Calculated properties

At the PBEsol level, Ni2PdPt (P4mm, No. 99) shows a net magnetic moment μ of 0.5 μ_B/atom.